Computed values

tetragonal Cu2PdH2 (I4/mmm, no. 139) was studied in vdW-DF-C09, where its formation energy from the elements equals 0.02 eV per atom. Within WC, CuFe2O4 (Fd-3m) (remark: doubtful: it includes the strain energy of another functional's geometry) is found to have a formation energy from the elements of -1.21 eV per atom. In experiments on CuFe2O4 (phase not stated), the formation enthalpy is -230.69 kcal/mol (single crystal, 298 K). Within r2SCAN, RuNi3Si8 (Cmmm) is found to have a formation energy from the elements of -0.37 eV per atom. Within LDA, tetragonal Tl2Na2OBr2 (I4/mmm, no. 139) (remark: doubtful: it includes the strain energy of another functional's geometry) is found to have a formation energy from the elements of -1.07 eV per atom. Within PBE, LiCuHBr (R3m) is found to have a formation energy from the elements of -0.46 eV per atom. Within PBEsol, LaLuScAlO6 (R3) is found to have a formation energy from the elements of -3.34 eV per atom. WZrS2Te2 (P-6m2) was studied in optB88-vdW, where its formation energy from the elements equals -0.69 eV per atom. orthorhombic Sr2MnFeO5 (Fmmm, no. 69) was studied in PBE+U, where its formation energy from the elements equals -2.48 eV per atom. trigonal Mo2STe3 (P-3m1, no. 164) was studied in LDA, where its formation energy from the elements equals -0.46 eV per atom. Within MACE-MPA-0 (machine-learned potential), rhombohedral PbSnSTe (R3m, no. 160) is found to have a formation energy from the elements of -0.41 eV per atom. rhombohedral HfZrO4 (R-3m, no. 166) was studied in PBEsol, where its formation energy from the elements equals -3.51 eV per atom. monoclinic Co4Ni4Ge3Si5 (Pm, no. 6) was studied in r2SCAN, where its formation energy from the elements equals -0.35 eV per atom. orthorhombic HfTi3O8 (Pmmm, no. 47) was studied in vdW-DF-C09 (remark: doubtful: it includes the strain energy of another functional's geometry), where its formation energy from the elements equals -3.45 eV per atom. Within PBE+U, rhombohedral Co2Cr3MnO8 (R-3m, no. 166) is found to have a formation energy from the elements of -2.04 eV per atom. Within MACE-MPA-0 (machine-learned potential), rhombohedral AuAlPCl (R3m, no. 160) (remark: doubtful: it includes the strain energy of another functional's geometry) is found to have a formation energy from the elements of -0.27 eV per atom. Within PBEsol, orthorhombic TiVO4 (Pmc21, no. 26) is found to have a formation energy from the elements of -2.73 eV per atom. rhombohedral Cd2SeTe (R-3m, no. 166) was studied in PET-MAD-S 1.6 (machine-learned potential), where its formation energy from the elements equals -0.52 eV per atom. Within PBE+D3, MgZnSe2 (P3m1) (P3m1 order with 12% unlike pairs) (remark: doubtful: it includes the strain energy of another functional's geometry) is found to have a formation energy from the elements of -0.93 eV per atom. HfNbVMoO8 (Pmmm) was studied in r2SCAN (remark: doubtful: it includes the strain energy of another functional's geometry), where its formation energy from the elements equals -2.77 eV per atom. Within LAK, trigonal In3GaTeSe3 (P3m1, no. 156) (remark: doubtful: it includes the strain energy of another functional's geometry) is found to have a formation energy from the elements of -0.60 eV per atom. Within LDA, β-quartz GeO2 (remark: doubtful: it includes the strain energy of another functional's geometry) is found to have a formation energy from the elements of -1.83 eV per atom. In the lab, GeO2 (phase not stated) shows a formation enthalpy of -580 kJ/mol (298 K). Within rev-vdW-DF2, tetragonal SnH (P42/mmc, no. 131) is found to have a formation energy from the elements of 0.43 eV per atom. rhombohedral Nb2CSi (R-3m, no. 166) was studied in optB86b-vdW (remark: doubtful: it includes the strain energy of another functional's geometry), where its formation energy from the elements equals -0.46 eV per atom. monoclinic AlIn5P6 (Cm, no. 8) was studied in SevenNet-l3i5 (machine-learned potential), where its formation energy from the elements equals -0.30 eV per atom.